Computed values

r2SCAN+rVV10 predicts that the etch step (*O)2SiF2 + H2O(g) → (*O)SiF2(OH) + *OH (H2O breaking the Si-O back bond; once the site has reacted with 1 HF) on a-SiO2 (4.1 F/nm²) (Si center, neighbors before reaction F (1.56 Å), F (1.57 Å), O (1.60 Å) and O (1.60 Å), scission of the 1.60 Å bond, 1.45 nm² cell) (remark: one patch of a glass that a learned potential made; one site of one small amorphous model; the surface is metastable, as it has a lower form) has a length of the newly formed Si–O bond in the product of 1.62 Å and a length of the newly formed O–H bond in the product of 0.98 Å.